Computed values

| Compound | System | Theory | Remark | Result |
|---|---|---|---|---|
| an S vacancy with added 2 H near the interface of amorphous HfO2 on monolayer WS2 | 1.5 Å into the monolayer WS2 from interface 1 | HSE06+D3(BJ) | one site in one model; this method missed its lab check | isotropic W-183 hyperfine coupling of the atom with the most spin (charge state -1) -29.9 MHz |
| near-interface W_Si in the SiO2/Si3N4 system | layer: amorphous SiO2, distance from interface 2: 1.2 Å, bonded atoms: 1 N + 3 O | HSE | one site in one model; this method missed its lab check | isotropic W-183 hyperfine coupling of the atom with the most spin (charge state +1) -34.3 MHz |
| W substituting for Zn, with H added, near the a-Al2O3/a-InGaZn4O7 interface | d_int = 0.0 Å (in a-Al2O3, from interface #1) | HSE | one site in one model; this method missed its lab check | isotropic W-183 hyperfine coupling of the atom with the most spin (charge state +2) -127.5 MHz |